With PBEsol at r2SCAN's lattice, we obtain for a N–Ca defect pair (N_O–Ca_Y) in cubic Y2O3 in Ia-3 (charge +3, C1 symmetry, local vibrational mode: the 3rd highest of 3, mostly of atoms other than the defect's N) (remark: its lab check passed, but had no case like this) a harmonic wavenumber of 676 cm-1. With HSE06 on r2SCAN geometries, we obtain for an O atom (bonded to 2 Ga and 1 Zn; 2.60 Å from the defect) at interstitial H (charge -1; as H on metal; nearest metals Ga at 1.7 Å, In at 1.8 Å, Zn at 3.0 Å, In at 3.0 Å and Zn at 3.1 Å) in amorphous mixed oxide of indium, gallium and zinc in the atomic proportions 2:1:2 (remark: such values missed their lab check; a learned potential made the glass; usually not the lowest form at this charge; includes a lasting rearrangement of the glass) a quadrupole coupling C_Q of ¹⁷O of 4.52 MHz. With HSE06, we obtain for a vacancy–P defect pair (V_Si–P_Si) in 4H-SiC (hk configuration on the Si sublattice, M = 3 μB (q = 0) and 2 μB (q = -1), metastable geometry in the 0 charge state) a transition level above valence band (0/-1) of 1.69 eV and a transition level below conduction band (0/-1) of 1.45 eV. With HSE06, we obtain for V_O near the interfaces of a HfO2/SiO2 bilayer on Si(110) (1.9 Å into the amorphous SiO2 from interface 1, the upper (110) face of Si against SiO2, at a site bonded to 2 Si, Fermi level at the VBM of Si, against O2 molecules) (remark: one site in one model; a nearby site is lower; a lower state of another sort isn't counted; not checked against measurements) a formation energy (charge +1) of 5.69 eV.